1. pristine Mo(110), MoCl5 adsorbed on a full inhibitor layer of (dimethylamino)trimethylsilane (bound by SiMe3(NMe2) → SiC5H14N* + ½ H2; 2.0 per nm²), 1.54 nm² surface unit cell: transition-state theory on r2SCAN+rVV10 (remark: not checked against measurements; the inhibitors move aside, over an unknown barrier; with estimated vibrations) molecular desorption activation energy from the local Arrhenius slope at 400 °C 3.74 eV, log10 of the frequency factor for molecular desorption in s⁻¹ at 400 °C 18.1, 250 °C rate constant for desorption as the intact molecule, as log10(k/s⁻¹) -18.0, 400 °C rate constant for desorption as the intact molecule, as log10(k/s⁻¹) -10.0, 550 °C rate constant for desorption as the intact molecule, as log10(k/s⁻¹) -4.9
2. amorphous SiO₂ with 4.1 OH/nm², bis(dimethylamino)dimethylsilane adsorbed, 1.45 nm² surface unit cell: transition-state theory on ωB97M-V//r2SCAN+rVV10 (remark: not checked against measurements; one patch of a glass that a learned potential made; the slab has a lower form) molecular desorption activation energy from the local Arrhenius slope at 250 °C 1.13 eV, 150 °C rate constant for desorption as the intact molecule, as log10(k/s⁻¹) 6.7, 250 °C rate constant for desorption as the intact molecule, as log10(k/s⁻¹) 9.3, 350 °C rate constant for desorption as the intact molecule, as log10(k/s⁻¹) 11.0, 450 °C rate constant for desorption as the intact molecule, as log10(k/s⁻¹) 12.3